r2SCAN meta-GGA gives tetragonal Am$_{3}$Si$_{6}$N$_{11}$ (space group P4bm, #100) a number of electrons in occupied 2p states per N atom of 4.4 and an occupied N 2p band center relative to the valence band maximum of -3.84 eV.
r2SCAN meta-GGA predicts that tetragonal V$_{2}$La$_{3}$N$_{6}$ (space group I4/mmm, #139) has a number of electrons in occupied 5d states per La atom of 1.4, a DOS-weighted average of E − E$_{F}$ over occupied La 5d states of -3.81 eV, a number of electrons in occupied 4f states per La atom of 0.2, a DOS-weighted average of E − E$_{F}$ over occupied La 4f states of -2.82 eV, a number of electrons in occupied 3d states per V atom of 3.1 and a DOS-weighted average of E − E$_{F}$ over occupied V 3d states of -4.22 eV.
r2SCAN meta-GGA gives tetragonal GaRu$_{5}$Nb$_{2}$Si$_{2}$ (space group P4/mbm, #127) a number of electrons in occupied 4d states per Nb atom of 4.0, a DOS-weighted average of E − E$_{F}$ over occupied Nb 4d states of -2.73 eV, a number of electrons in occupied 4d states per Ru atom of 7.4, a DOS-weighted average of E − E$_{F}$ over occupied Ru 4d states of -3.05 eV, a number of electrons in occupied 4s states per Ga atom of 1.0 and a DOS-weighted average of E − E$_{F}$ over occupied Ga 4s states of -7.56 eV.
r2SCAN+rVV10 predicts that monoclinic Rb$_{2}$GeOSe$_{2}$ (space group C2/m, #12) has a number of electrons in occupied 4p states per Rb atom of 6.0, an occupied Rb 4p band center relative to the valence band maximum of -10.17 eV, a number of electrons in occupied 4s states per Ge atom of 1.0, an occupied Ge 4s band center relative to the valence band maximum of -8.40 eV, a number of electrons in occupied 4p states per Ge atom of 1.6 and an occupied Ge 4p band center relative to the valence band maximum of -4.50 eV.
r2SCAN meta-GGA gives tetragonal IrNiYSi$_{2}$ (space group I$\bar{4}$m2, #119) a number of electrons in occupied 4d states per Y atom of 2.2, a DOS-weighted average of E − E$_{F}$ over occupied Y 4d states of -3.07 eV, a number of electrons in occupied 3d states per Ni atom of 8.8, a DOS-weighted average of E − E$_{F}$ over occupied Ni 3d states of -2.62 eV, a number of electrons in occupied 5d states per Ir atom of 8.1 and a DOS-weighted average of E − E$_{F}$ over occupied Ir 5d states of -3.81 eV.
r2SCAN+U gives Ba3MnGe2O8 (space group P-3m1) a number of electrons in occupied 4p states per Ge atom of 1.0, an occupied Ge 4p band center relative to the valence band maximum of -4.31 eV, a number of electrons in occupied 2p states per O atom of 5.2 and an occupied O 2p band center relative to the valence band maximum of -2.65 eV.
r2SCAN+U predicts that BiCuCr2O8 (space group I-4m2) has a number of electrons in occupied 3d states per Cr atom of 3.9, an occupied Cr 3d band center relative to the valence band maximum of -5.03 eV, a number of electrons in occupied 2p states per O atom of 4.7 and an occupied O 2p band center relative to the valence band maximum of -3.64 eV.
r2SCAN+rVV10 predicts that tetragonal Mg(H$_{2}$PO$_{2}$)$_{2}$·6H$_{2}$O (space group P4$_{2}$/nmc, #137) has a number of electrons in occupied 1s states per H atom of 0.5, an occupied H 1s band center relative to the valence band maximum of -5.22 eV, a number of electrons in occupied 3p states per P atom of 1.9, an occupied P 3p band center relative to the valence band maximum of -4.60 eV, a number of electrons in occupied 2p states per O atom of 5.1 and an occupied O 2p band center relative to the valence band maximum of -2.74 eV.
r2SCAN meta-GGA gives trigonal GaSrSiH (space group P3m1, #156) a number of electrons in occupied 1s states per H atom of 1.3 and an occupied H 1s band center relative to the valence band maximum of -4.65 eV.
r2SCAN meta-GGA gives tetragonal InLaCa$_{2}$O (space group P4/mmm, #123) a number of electrons in occupied 5p states per In atom of 3.2, a DOS-weighted average of E − E$_{F}$ over occupied In 5p states of -1.34 eV, a number of electrons in occupied 2p states per O atom of 5.1 and a DOS-weighted average of E − E$_{F}$ over occupied O 2p states of -5.47 eV.
r2SCAN meta-GGA gives tetragonal AgPd$_{3}$La$_{2}$Ge$_{4}$ (space group P$\bar{4}$m2, #115) a number of electrons in occupied 5d states per La atom of 2.1, a DOS-weighted average of E − E$_{F}$ over occupied La 5d states of -2.40 eV, a number of electrons in occupied 4f states per La atom of 0.2, a DOS-weighted average of E − E$_{F}$ over occupied La 4f states of -1.81 eV, a number of electrons in occupied 4d states per Pd atom of 9.2 and a DOS-weighted average of E − E$_{F}$ over occupied Pd 4d states of -3.58 eV.
r2SCAN meta-GGA predicts that orthorhombic GaFe$_{6}$Ti (space group Cmmm, #65) has a number of electrons in occupied 3d states per Ti atom of 3.0, a DOS-weighted average of E − E$_{F}$ over occupied Ti 3d states of -2.20 eV, a number of electrons in occupied 3d states per Fe atom of 6.8, a DOS-weighted average of E − E$_{F}$ over occupied Fe 3d states of -2.46 eV, a number of electrons in occupied 4s states per Ga atom of 1.3 and a DOS-weighted average of E − E$_{F}$ over occupied Ga 4s states of -7.63 eV.